DFT results

Task: estimate the r2SCAN+U+rVV10 result for Ca3NiCl8 in R-3m.
Answer: energy offset ΔE to the next same-spin valence band 0.03 eV

Q: What does r2SCAN+rVV10 give for C6H6Cl2CuN4 in #4?
A: The energy offset ΔE to the next same-spin valence band is 0.00 eV.

Q: What does r2SCAN+U give for Ag2FeInO4 in #164?
A: The energy offset ΔE to the next same-spin valence band is 0.00 eV.

Task: estimate the r2SCAN+U result for Mg2CoO4 in #227.
Answer: energy offset ΔE to the next same-spin valence band 0.00 eV

Q: What does r2SCAN+rVV10 give for Rb2OsCl6 in I4/mmm?
A: The energy offset ΔE to the next same-spin valence band is 0.47 eV.

Task: estimate the r2SCAN+U result for β-Co2As2O7 in C2/m.
Answer: energy offset ΔE to the next same-spin valence band 0.00 eV

Task: estimate the r2SCAN result for UNF in #129.
Answer: energy offset ΔE to the next same-spin valence band 0.00 eV

Q: What does r2SCAN give for Rb2Sr2IrO6 in #12?
A: The energy offset ΔE to the next same-spin valence band is 0.00 eV.